DFT results

PBEsol+DMFT gives MnCoZn₂ (space group No. 99) a largest lasting moment of a d shell in the paramagnet of 3.012 μB and a largest instantaneous moment of a d shell of 3.303 μB.

PBEsol+DMFT gives TlCuTiTe₃ (space group No. 11) a largest lasting moment of a d shell in the paramagnet of 0.106 μB and a largest instantaneous moment of a d shell of 1.563 μB.

PBEsol+DMFT predicts that MnGe2 (space group Fmmm) has a largest lasting moment of a d shell in the paramagnet of 1.246 μB, a largest instantaneous moment of a d shell of 2.222 μB and a mass enhancement of the quasiparticles of 3.595.

PBEsol+DMFT predicts that the TiCo₃ (0001) surface (space group No. 166) (thickness t = 12.3 Å) has a largest lasting moment of a d shell in the paramagnet of 0.586 μB, a largest instantaneous moment of a d shell of 1.633 μB and a mass enhancement of the quasiparticles of 1.862.